Within TASK, interstitial O near the interface of GeO2 on Ge(001) (1.2 Å into the Ge from interface 1, bonded to 2 Ge at charge 0, bonded to 2 Ge at charge -2) (remark: one site in one model; shallow levels aren't counted) is found to have a thermodynamically stable charge state across the entire band gap of Ge of 0.00 e.